First-principles data

Q: What does transition-state theory on r2SCAN+rVV10 give for a single Ir adatom on Al(111) under 1.5% of biaxial tension (remark: not checked against measurements; the adatom is metastable, as it's lower once it enters or rearranges the surface; it's partly embedded in the top layer; the prefactor is assumed, and may be tenfold off; only a scale, as the barrier is under 3 kT)?
A: The rate per path of exchange with a surface atom (25 °C) is 3e+12 s⁻¹, the rate per path of exchange with a surface atom (100 °C) is 4.3e+12 s⁻¹, the rate per path of exchange with a surface atom (250 °C) is 7.2e+12 s⁻¹ and the rate per path of exchange with a surface atom (400 °C) is 1e+13 s⁻¹.